Computed values

1. single Mo atom on suspended pristine single-layer 1H-WSe2, 2% biaxial tension applied: rev-vdW-DF2 on r2SCAN+rVV10 geometries (remark: not checked against measurements; the top is a crossing of two electronic states; assumes that the spin changes freely) out-of-plane migration barrier through the layer, starting at the deepest site 2.13 eV
2. single W atom on suspended pristine single-layer 1H-WSe2, 2% biaxial tension applied: rev-vdW-DF2 on r2SCAN+rVV10 geometries (remark: not checked against measurements; the top is a crossing of two electronic states; assumes that the spin changes freely; a lower state that displaces an atom of the sheet isn't counted) out-of-plane migration barrier through the layer, starting at the deepest site 3.00 eV
3. single Ir atom on suspended pristine single-layer 1H-WSe2, 4% biaxial tension applied: RPBE on r2SCAN+rVV10 geometries (remark: not checked against measurements) out-of-plane migration barrier through the layer, starting at the deepest site 1.21 eV
4. one tantalum atom on an unsupported, defect-free monolayer of 1H-MoS2: r2SCAN+rVV10 (remark: not checked against measurements; a lower state that displaces an atom of the sheet isn't counted) out-of-plane migration barrier through the layer, starting at the deepest site 2.12 eV
5. one Ru atom on free-standing monolayer 1H-TaS2 with one S vacancy in the upper face: rev-vdW-DF2 (remark: not checked against measurements) out-of-plane migration barrier through the layer, starting at the deepest site 2.16 eV
6. Mg single atom + V_Se(top) in free-standing InSe monolayer: rev-vdW-DF2 on r2SCAN+rVV10 geometries (remark: not checked against measurements; leaving the opening costs more; a lower state that displaces an atom of the sheet isn't counted) out-of-plane migration barrier through the layer, starting at the deepest site 1.07 eV
7. one Ta atom on free-standing monolayer GaS with one S vacancy in the upper face: HSE06+rVV10 on r2SCAN+rVV10 geometries (remark: not checked against measurements; the top is a crossing of two electronic states; assumes that the spin changes freely) out-of-plane migration barrier through the layer, starting at the deepest site 4.19 eV
8. single Nb atom on freestanding pristine monolayer SnS2 in the 1T phase: r2SCAN+rVV10 (remark: not checked against measurements; may not be converged; assumes that the spin changes freely) out-of-plane migration barrier through the layer, starting at the deepest site 3.92 eV
9. one Ir atom on free-standing graphene with a divacancy whose 4 rim atoms are replaced by O: rev-vdW-DF2 on r2SCAN+rVV10 geometries (remark: not checked against measurements; a lower state that displaces an atom of the sheet isn't counted) out-of-plane migration barrier through the layer, starting at the deepest site 1.75 eV
10. Y adatom on a free-standing 1H-MoTe2 monolayer with a V_Te2 column vacancy (top and bottom Te of the same column missing): RPBE on r2SCAN+rVV10 geometries (remark: not checked against measurements; leaving the opening costs more) out-of-plane migration barrier through the layer, starting at the deepest site 0.81 eV
11. Y adatom on free-standing DV-graphene with 4 rim C atoms exchanged for O: rev-vdW-DF2 on r2SCAN+rVV10 geometries (remark: not checked against measurements; leaving the opening costs more) out-of-plane migration barrier through the layer, starting at the deepest site 1.69 eV
12. one Rh atom on free-standing monolayer 1H-MoTe2 with O in place of one Te of the upper face: rev-vdW-DF2 on r2SCAN+rVV10 geometries (remark: not checked against measurements) out-of-plane migration barrier through the layer, starting at the deepest site 1.11 eV